Simulation summary

Ti4ZnCoN2 [Amm2] | OFR2 (remark: doubtful: it includes the strain energy of another functional's geometry) | formation energy -1.15 eV/atom
Cu2 La1 O2 Sc1 Te2 [P4mm] | optPBE-vdW | formation energy -1.85 eV/atom
Au4 Ba1 La2 Sn4 Sr1 [C2/m] | DFT-r2SCAN | formation energy -0.86 eV/atom
Pb3 S2 Te1 [P-3m1] | DFT-r2SCAN | formation energy -0.61 eV/atom
CdHgZnSe3 [Cm] | PET-OMat-S (machine-learned potential) | formation energy -0.50 eV/atom
Cl6 In1 K2 Sc1 [R-3] | DFT-r2SCAN | formation energy -2.09 eV/atom
Li3 Na1 O2 [Pn-3m] | DFT (LDA) | formation energy -1.82 eV/atom
Cd1 Cs1 Li1 S2 [I-4m2] | WC (remark: doubtful: it includes the strain energy of another functional's geometry) | formation energy -1.10 eV/atom
Sn2HgZn3Te6 [P3m1] | MS0 (remark: doubtful: it includes the strain energy of another functional's geometry) | formation energy -0.23 eV/atom
TaNbVN3 [P-6] | DFT-HSE06 (remark: doubtful: it includes the strain energy of another functional's geometry) | formation energy -1.18 eV/atom
Co1 Fe2 Ni3 Pt6 [C2/m] | DFT-HSE06 | formation energy -0.50 eV/atom
W4AuSnC2 [P-6m2] | rVV10 | formation energy 0.30 eV/atom
Bi3 Ga1 Hf2 [P-4m2] | MS-B86bl | formation energy -0.22 eV/atom
Mo2GeSi3 [Amm2] | DFT-HSE06 (remark: doubtful: it includes the strain energy of another functional's geometry) | formation energy -0.44 eV/atom
B4 La3 S12 Y1 [Pm] | rSCAN (remark: doubtful: it includes the strain energy of another functional's geometry) | formation energy -1.33 eV/atom
Al2 Co2 Ga1 Ir1 [I4/mmm] | DFT-r2SCAN | formation energy -0.55 eV/atom
Au1 Br3 I1 K1 Rb1 [Pm] | DFT (LDA) (remark: doubtful: it includes the strain energy of another functional's geometry) | formation energy -1.26 eV/atom
B1 In3 P4 [Amm2] | DFT-HSE06 | formation energy -0.06 eV/atom
Ca1 F6 K1 Y1 [P-6] | mBEEF | formation energy -4.06 eV/atom
Ba4 S5 Se3 Si2 [P1] | DFT-r2SCAN | formation energy -1.82 eV/atom
Cs3 H1 O4 Te1 [P-43m] | MACE-MPA-0 (machine-learned potential) | formation energy -1.29 eV/atom
Cd1 Mg1 S1 Se1 [P3m1] | optB86b-vdW | formation energy -1.00 eV/atom
Zr3Pd4P4 [I-42m] | DFT-HSE06 | formation energy -1.01 eV/atom
Ba1 Pt1 S1 [P6₃/mmc] | PET-OMAD-S (machine-learned potential) | formation energy -1.18 eV/atom
Cd3Hg3Se2Te4 [Cm] | r2SCAN+rVV10 | formation energy -0.37 eV/atom
ZrNi2Cu [I-4m2] | DFT (LDA) | formation energy -0.36 eV/atom
Cd1 Sc2 Si2 [P4/mbm] | PET-OMAD-S (machine-learned potential) | formation energy -0.69 eV/atom
Ge7 Si1 [Pmm2] | PET-OMat-S (machine-learned potential) | formation energy 0.01 eV/atom
Al3 Pd1 Ti2 [R-3m] | DFT-r2SCAN | formation energy -0.62 eV/atom
Bi1 Ga2 Rh4 Sb1 Ta4 [I-4] | PET-MAD-S 1.6 (machine-learned potential) | formation energy -0.42 eV/atom
As1 Cd1 Li1 [P6₃mc] | PET-MAD-S 1.6 (machine-learned potential) | formation energy -0.53 eV/atom
As1 Sc2 Sn1 [R-3m] | DFT-HSE06 | formation energy -1.09 eV/atom